Computed values

At the r²SCAN level, Ga₁₁Fe₂Lu₂ [P4/mmm, #123] shows a heat of formation of -0.23 eV atom⁻¹.
According to r²SCAN, NiAuGa2 [P-3m1] has a heat of formation of -0.26 eV atom⁻¹.
According to r²SCAN, Nb₂LaO₆ [Cmmm, #65] has a heat of formation of -3.19 eV atom⁻¹.
At the r²SCAN level, MnCuAs [Amm2] shows a heat of formation of -0.10 eV atom⁻¹.
At the r2SCAN+U level, Ni₃Pb₂O₈ [C2/m, #12] shows a heat of formation of -0.92 eV atom⁻¹.
At the r2SCAN+rVV10 level, Li₅AsTe [R3̄m, #166] shows a heat of formation of -0.96 eV atom⁻¹.
According to GGA-PBE, Ir₆Dy₅Sb₆ [Im3̄m, #229] has a heat of formation of -0.68 eV atom⁻¹.
According to r2SCAN+U+rVV10, WNbI₂Cl₄ [P1̄, #2] has a heat of formation of -0.93 eV atom⁻¹.
At the r²SCAN level, CuSiS [P-3m1] shows a heat of formation of -0.24 eV atom⁻¹.
At the r²SCAN level, Co₂TaLiH₆ [Fm3̄m, #225] shows a heat of formation of -0.03 eV atom⁻¹.
According to r2SCAN+rVV10, RbCo₂O₆Te [R3, #146] has a heat of formation of -1.17 eV atom⁻¹.
At the r2SCAN+rVV10 level, titanium(III) chloride [R3̄c, #167] shows a heat of formation of -1.93 eV atom⁻¹. In the lab, TiCl3 (phase not stated) shows a formation enthalpy of -172.3 kcal/mol (298 K, reduction equilibria).